First-principles data

CoTi2S4 (010) surface [No. 12], 8.3 Å slab; DFT (PBEsol) (remark: doubtful); γ_surf 1.03 J/m²
Na3TeH [Pm-3m], neutral H vacancy, 40-atom cell, from the pure elements; DFT (PBEsol); defect formation enthalpy ΔHf 1.14 eV
Al2TeSe, free-standing 2D crystal; DFT (PBEsol); theoretical band gap Eg 1.76 eV
HfMn6Sn6 (10-11) surface [No. 191], 4.1 Å slab; AM05; E_vac − EF 4.27 eV